First-principles data

| formula | case | functional | remark | result |
|---|---|---|---|---|
| short-circuited W(110)/Hf$_{0.5}$Zr$_{0.5}$O$_2$(001)/W(110) capacitor with a polar Pca2_1 film | 8 cation planes thick, ordered alloy, bcc W strained to fit the film, abrupt single-domain model, polarization counted from cubic fluorite, with Nb in place of all the outermost cations and 1/2 O added for each outermost cation at its top interface, at the bottom electrode | RPBE on r²SCAN+rVV10 geometries | the same calculation in r2SCAN+rVV10 missed its lab check; includes any change in the interface's bonding | change in the electron barrier on polarization switching (pointing away from the electrode minus toward it) -0.33 eV |
| wurtzite AlN(0001) film sandwiched between two Ir(111) electrodes under short-circuit boundary conditions | 8 cation layers thick, fcc Ir strained to match the film, abrupt interfaces, single domain | PBEsol with a finer k-mesh on r²SCAN+rVV10 geometries | the same calculation in r2SCAN+rVV10 missed its lab check; includes any change in the interface's bonding | change in the electron barrier on polarization switching (pointing away from the electrode minus toward it) -0.21 eV |
| short-circuited Mo(110)/Hf$_{0.5}$Zr$_{0.5}$O$_2$(001)/Mo(110) capacitor with a polar Pca2_1 film | 8 cation planes thick, ordered alloy, bcc Mo strained to fit the film, abrupt single-domain model, polarization counted from cubic fluorite, with 1/2 O removed and 1/2 F added for each outermost cation at its top interface, at the top electrode | LDA on r²SCAN+rVV10 geometries | the same calculation in r2SCAN+rVV10 missed its lab check; includes any change in the interface's bonding | change in the electron barrier on polarization switching (pointing away from the electrode minus toward it) 0.05 eV |
| short-circuited Hf(0001)/wurtzite Al$_{0.67}$Sc$_{0.33}$N(0001)/Hf(0001) capacitor | 8 cation monolayers, zigzag-chain minority-cation order, hcp Hf epitaxially strained to the film, single-domain state | PBEsol with a finer k-mesh on r²SCAN+rVV10 geometries | the same calculation in r2SCAN+rVV10 missed its lab check; an interface reacted; a band edge is near the Fermi level in r2SCAN+rVV10, so carriers may spill into the film; includes any change in the interface's bonding | change in the electron barrier on polarization switching (pointing away from the electrode minus toward it) -0.66 eV |
| zero-bias junction of w-GaN(0001) with Nb-terminated NbN(111) on both sides | film: 8 cation layers, single domain, electrodes: rock-salt NbN strained to film | r²SCAN+rVV10 | this method missed its lab check; an interface reacted; a band edge is near the Fermi level in r2SCAN+rVV10, so carriers may spill into the film; includes any change in the interface's bonding | change in the electron barrier on polarization switching (pointing away from the electrode minus toward it) 0.46 eV; change in the electron barrier on polarization switching (pointing away from the electrode minus toward it, scaled to a thick film) 0.47 eV; effective screening length 0.016 Å |
| Fe(001)/P4mm-BaTiO$_3$(001)/Fe(001) junction in short circuit | single-domain BaO-terminated slab, 17 cation layers thick, bcc Fe constrained to the slab's in-plane lattice, abrupt contacts | PBEsol with a finer k-mesh on r²SCAN+rVV10 geometries | the same calculation in r2SCAN+rVV10 missed its lab check; sensitive to the k-mesh; carriers spilled into the film in r2SCAN+rVV10, so barriers and fields reflect a pinned band edge, not the interface; includes any change in the interface's bonding | change in the electron barrier on polarization switching (pointing away from the electrode minus toward it) 0.07 eV |
| wurtzite AlN(0001) film sandwiched between two W(111) electrodes under short-circuit boundary conditions | sharp-interface monodomain model, 8 cation planes, W (bcc, Im-3m) strained to the film's in-plane cell | LDA on r²SCAN+rVV10 geometries | the same calculation in r2SCAN+rVV10 missed its lab check; includes any change in the interface's bonding | change in the electron barrier on polarization switching (pointing away from the electrode minus toward it) 0.21 eV |
| wurtzite AlN (0001) film sandwiched between short-circuited NbO$_2$-terminated SrNbO$_3$(001) electrodes | single-domain ferroelectric 8 cation planes thick, misfit taken up by straining cubic perovskite SrNbO$_3$, abrupt interfaces | LDA on r²SCAN+rVV10 geometries | the same calculation in r2SCAN+rVV10 missed its lab check; the electrode is strained by up to 5.7%; an electrode reconstructed; includes any change in the interface's bonding | change in the electron barrier on polarization switching (pointing away from the electrode minus toward it) 0.36 eV |
| a shorted capacitor of wurtzite AlN (0001) between MoO2-ended SrMoO3(001) electrodes | 8 cation planes thick, cubic perovskite SrMoO3 strained to fit the film, single domain | r²SCAN+rVV10 | this method missed its lab check; an electrode reconstructed; an interface reacted; sensitive to spin; includes any change in the interface's bonding | change in the electron barrier on polarization switching (pointing away from the electrode minus toward it) 1.34 eV; change in the electron barrier on polarization switching (pointing away from the electrode minus toward it, scaled to a thick film) 1.41 eV; effective screening length 0.046 Å |
| short-circuited Zr(0001)/wurtzite GaN(0001)/Zr(0001) capacitor | 8 cation planes thick, hcp Zr strained to fit the film, single domain | r²SCAN+rVV10 | this method missed its lab check; an electrode reconstructed; an interface reacted; includes any change in the interface's bonding | change in the electron barrier on polarization switching (pointing away from the electrode minus toward it) -1.32 eV; change in the electron barrier on polarization switching (pointing away from the electrode minus toward it, scaled to a thick film) -1.25 eV; effective screening length -0.041 Å |
| zero-bias junction of w-AlN(0001) with Al-terminated NiAl(001) on both sides | 8 cation layers thick, CsCl-type NiAl strained to match the film, abrupt interfaces, single domain | PBEsol on r²SCAN+rVV10 geometries | the same calculation in r2SCAN+rVV10 missed its lab check; the electrode is strained by up to 6.0%; includes any change in the interface's bonding | change in the electron barrier on polarization switching (pointing away from the electrode minus toward it) -0.86 eV |
| a shorted capacitor of wurtzite Al0.67Sc0.33N (0001) between Pt(111) electrodes | 12 cation planes thick, ordered alloy with zigzag chains of the rarer cation, fcc Pt strained to fit the film, abrupt single-domain model | LDA on r²SCAN+rVV10 geometries | the same calculation in r2SCAN+rVV10 missed its lab check; includes any change in the interface's bonding | change in the electron barrier on polarization switching (pointing away from the electrode minus toward it) -0.29 eV |